| compound | space group | case | functional | result |
|---|---|---|---|---|
| cubic Sc$_2$O$_3$ | No. 206 | vacancy–H complex (v$_\text{Sc}$–H$_\text{i}$), charge -2, on the Sc site with 6 O at 2.08 to 2.16 Å, atom: Sc with 6 O at 1.99 to 2.22 Å, 3.2 Å from the defect | DFT (r2SCAN) | QTAIM atomic charge of Sc in the ground state 2.07 e; defect-induced change in the Bader charge on scandium -0.01 e |
| Ru | No. 194 | scandium on a ruthenium site at an I1-type (0001) stacking fault | DFT (r2SCAN) | Bader charge of Sc at the site nearest the fault plane 1.51 e; nearest-neighbour distance of Sc at the site closest to the fault plane 2.722 angstrom; Q$_{Bader}$(Sc), far from the fault 1.49 e; distance between Sc and its closest neighboring atom, far from the fault 2.698 angstrom; relaxation volume at a bulk-like site far from the fault plane 4.9 Å3 |
| CdTe | F-43m | Sc on Cd's site at the intrinsic stacking fault on (111), charge +1 | DFT (r2SCAN) | Bader charge of Sc at the site nearest the fault plane 1.70 e; nearest-neighbour distance of Sc at the site closest to the fault plane 2.812 angstrom; Q$_{Bader}$(Sc), far from the fault 1.70 e; distance between Sc and its closest neighboring atom, far from the fault 2.81 angstrom |
| individual Sc atom on free-standing graphene with a pore-6 defect (six atoms of one ring removed), its 6 edge atoms each decorated with a single H | - | in its adsorbed configuration | r2SCAN+rVV10 | q$_{Bader}$(Sc) 1.07 e; Hirshfeld magnetic moment of Sc 0.96 μ_B; N↑ − N↓ 1 μ_B; shortest Sc–C interatomic distance 2.28 angstrom |
| SiC | No. 186 | substitutional Sc on the Si site at the (3,1) single Shockley stacking fault on the (0001) plane, 4H polytype, Zhdanov notation read towards the Si face, charge state -1 | r2SCAN (VASP) | Bader charge of Sc at the site nearest the fault plane 1.7 e; distance from Sc on the site closest to the fault plane to its nearest C neighbor 2.101 angstrom; distance of the Sc atom from its nominal position when occupying the site nearest the fault plane 0.01 angstrom; Q$_{Bader}$(Sc), far from the fault 1.7 e; distance from Sc to its nearest C neighbor in the bulk-like region far from the fault 2.107 angstrom; Sc off-site displacement (far from the fault plane) 0.07 angstrom |
| intermetallic RhAl | No. 221 | Sc_Rh at the (110) APB, shift vector 1/2[1-11], laterally offset from the ideal fault structure | DFT (r2SCAN) | Bader charge of Sc at the site nearest the fault plane 1.45 e; nearest-neighbour distance of Sc at the site closest to the fault plane 2.721 angstrom; Q$_{Bader}$(Sc), far from the fault 1.36 e; distance between Sc and its closest neighboring atom, far from the fault 2.71 angstrom; relaxation volume at a bulk-like site far from the fault plane 9.7 Å3 |
| Pt | No. 225 | Sc replacing Pt at the coherent twin interface with (111) twin plane | DFT (r2SCAN) | Bader charge of Sc at the site nearest the fault plane 1.70 e; nearest-neighbour distance of Sc at the site closest to the fault plane 2.779 angstrom; Q$_{Bader}$(Sc), far from the fault 1.70 e; distance between Sc and its closest neighboring atom, far from the fault 2.771 angstrom; relaxation volume at a bulk-like site far from the fault plane 2.0 Å3 |
| Sc (single atom) / free-standing pristine 1L 1H-MoTe$_2$ | - | in its adsorbed configuration | r2SCAN+rVV10 | q$_{Bader}$(Sc) 1.03 e; Hirshfeld magnetic moment of Sc 1.41 μ_B; N↑ − N↓ 3 μ_B; shortest Sc–Te interatomic distance 2.83 angstrom |